r2SCAN meta-GGA run on Zr3MoN6 (space group Cmc21), neutral N vacancy finished: vacancy-induced change in total magnetic moment = 1 μB
r2SCAN+rVV10 run on tetragonal AgCuInGaTe4 (space group I-4), neutral vacancy on the tellurium sublattice finished: vacancy-induced change in total magnetic moment = 0.00 μB
r2SCAN+rVV10 run on tetragonal LaPdSb2 (space group P4/nmm), neutral vacancy on the lanthanum sublattice finished: vacancy-induced change in total magnetic moment = 0.00 μB
r2SCAN+rVV10 run on Rb2SbBr5 (space group Pnma), neutral Br vacancy finished: vacancy-induced change in total magnetic moment = 1 μB
r2SCAN+rVV10 run on orthorhombic K2Pt2Sn (space group Immm), neutral vacancy on the tin sublattice finished: vacancy-induced change in total magnetic moment = 0.00 μB
r2SCAN meta-GGA run on trigonal AlSiCN (space group P3m1), neutral vacancy on the nitrogen sublattice finished: vacancy-induced change in total magnetic moment = 1 μB
r2SCAN meta-GGA run on hexagonal AcPt2Al (space group P63/mmc), neutral vacancy on the platinum sublattice finished: vacancy-induced change in total magnetic moment = 0.00 μB
r2SCAN+rVV10 run on Hg3TeS2 (space group C2), neutral Hg vacancy (remark: unsure) finished: vacancy-induced change in total magnetic moment = 0.00 μB